Computed values

## BaSr3Au8Al4Sn4 in I4mm
PBEsol results
energy of mixing from BaAu2AlSn and SrAu2AlSn in the P4/nmm structure: -0.100 meV/atom